Compound; Symmetry; Case; Theory; Mean distance from O to 3 Mo neighbours (for the defect's O) [Å]
2H-MoS2; P63/mmc; Cl on S's site next to O on S's site, 2H polytype, at the measured lattice, charge +1, C3v symmetry; RPBE; 2.067